Calculated properties

Task: estimate the LAK result for beta-silver aluminate.
Answer: electron band mass 0.39 m_0

Q: What does rVV10 give for C$_{14}$H$_{14}$N$_{4}$O$_{4}$ (P-1, #2) (remark: doubtful)?
A: The electron band mass is 3.76 m_0.

Q: What does DFT-LDA give for C$_{15}$H$_{7}$Cl$_{2}$N$_{4}$O$_{2}$ (P2$_{1}$/c, #14) (P = 0.5 GPa)?
A: The electron band mass is 0.96 m_0.

Q: What does r²SCAN give for Al$_{4}$InN$_{7}$Sc$_{2}$ (R3m, #160) (biaxially strained by +2% in the (0001) plane)?
A: The electron band mass is 0.37 m_0.

Q: What does r²SCAN+D3(BJ) give for HfS$_{8}$SnTi$_{2}$ (P3m1, #156) (P = 2 GPa)?
A: The electron band mass is 0.99 m_0.

Q: What does rVV10 give for C$_{6}$H$_{8}$Ga$_{2}$O$_{4}$ (P-1, #2)?
A: The electron band mass is 0.69 m_0.

Q: What does vdW-DF give for NbF5 (P4/n) (at 6 GPa)?
A: The electron band mass is 2.68 m_0.

Task: estimate the GGA-PBEsol result for 4H-SiC (P63mc) (+2.4% shear strain between [1-100] and [0001]) (remark: doubtful).
Answer: electron band mass 0.35 m_0
Experimentally, unstrained SiC (4H, P63mc) has an electron mass of 0.36 m_e (300 K).

Q: What does GLLB-SC give for phosphonium bromide (P4/nmm, #129)?
A: The electron band mass is 0.50 m_0.

Q: What does HSE12 give for Ca2CrO3I (P4/nmm)?
A: The electron band mass is 2.19 m_0.

Q: What does GGA-PBEsol give for GaAl7P2As6 (Pm) (-2% biaxial strain in the (100) plane)?
A: The electron band mass is 0.32 m_0.

Task: estimate the r²SCAN+D3(BJ) result for ordered SnTe$_{0.25}$S$_{1.75}$ (P3m1, #156) (biaxially strained by +1.5% in the (0001) plane).
Answer: electron band mass 0.45 m_0